Computed values

[r2SCAN] AlMoRe₂ (#225): modulus of rigidity = 114 GPa, Young's modulus = 302 GPa